Ni₂Pd₃Cu (space group P4/mmm, no. 123) / r2SCAN / interband ε_2 at 3 eV 11 / interband ε_2 at 5 eV 5.0
Sc2Pd3Ge2 (space group C2/m) / r2SCAN / interband ε_2 at 0.5 eV 53 / interband ε_2 at 0.75 eV 46 / interband ε_2 at 1 eV 37 / interband ε_2 at 1.25 eV 31 / interband ε_2 at 1.5 eV 26 / interband ε_2 at 2 eV 19
Sc₆Ru₅Al (space group Immm, no. 71) / r2SCAN / interband ε_2 at 0.5 eV 95 / interband ε_2 at 0.75 eV 66 / interband ε_2 at 1 eV 39 / interband ε_2 at 1.25 eV 22 / interband ε_2 at 1.5 eV 14 / interband ε_2 at 2 eV 14
Pr₃Pt₂ (space group R3̄, no. 148) / r2SCAN / interband ε_2 at 0.5 eV 94 / interband ε_2 at 0.75 eV 54 / interband ε_2 at 1 eV 40 / interband ε_2 at 1.25 eV 31 / interband ε_2 at 1.5 eV 25 / interband ε_2 at 2 eV 17